Computed values

| crystal | symmetry | case | functional | frequency of the lowest Γ-point optical mode (negative values denote imaginary frequencies) [1/cm] |
|---|---|---|---|---|
| orthorhombic Hf2TiRu3Fe3Sn3 | #44 | lattice parameters set to Hf2TiRu3Fe3Ge3 values | r2SCAN | 131.4 |